## Si vacancy with added 2 H near the interface of SiO2 on Si(001) (model 3), in the silicon, 3.4 Å away from interface 1
HSE results
remark: one site in one model; one charge is only metastable; includes a wider rearrangement of the stack; this method missed its lab check
defect level (+1/0) above E_V of silicon: -0.03 eV

## an O vacancy near the interface of HfO2/SiO2 on Si(001), 0.9 Å into the amorphous SiO2 from interface 4, the lower (001) face of Si against SiO2, at a site bonded to 2 Si
r²SCAN results
remark: one site in one model; a metastable level in HSE06; not converged with the cell's size; the same calculation in HSE06 missed its lab check
defect level (+2/+1) above E_V of silicon: 0.01 eV